First-principles data

stillwellite-type CaBPO5 by DFT-HSE06 → computed minimum direct energy gap 7.38 eV
NaBeN in No. 194 by DFT-HSE06 → computed minimum direct energy gap 2.28 eV
orpiment (As2S3) by DFT-HSE06 → computed minimum direct energy gap 2.70 eV; vs lab value: As2S3 (phase not stated): smallest direct gap 2.9 eV (single crystal, 10 K, strong direct-transition edge, optical absorption)
BaMg3Ga2Ge2O10Cl2 in No. 2 by DFT-r2SCAN → computed minimum direct energy gap 4.52 eV
DyBO3 in No. 167 by DFT-HSE06 (remark: 4f levels left out) → computed minimum direct energy gap 7.09 eV
Zr3WN6 in No. 206 by DFT-r2SCAN → computed minimum direct energy gap 1.28 eV
Cs2Cu2MgI3Br3 in No. 11 by DFT-HSE06 → computed minimum direct energy gap 3.18 eV, computed band gap including spin-orbit coupling 3.09 eV
CaRhTeO6 in P312 by DFT-HSE06 → computed minimum direct energy gap 1.74 eV